Computed values

low-density non-crystalline InGaZnO$_4$ (mass density 5.53 g/cm³), O atom (bonded to 1 Ga and 2 Zn; to 1 Ga and 3 Zn without the defect; 3.49 Å from the defect) at interstitial H (charge -1; as a hydroxyl; nearest metals Ga at 2.2 Å, Zn at 2.4 Å, In at 2.7 Å, Ga at 2.8 Å and Zn at 2.9 Å) / HSE06 on r²SCAN geometries (remark: such values missed their lab check; a learned potential made the glass; metals trap two of the electrons, and in HSE06 such forms are almost never as stable as charge +1; includes a lasting rearrangement of the glass; the sign means little, as η is near 1) / ¹⁷O quadrupolar coupling constant C_Q 4.71 MHz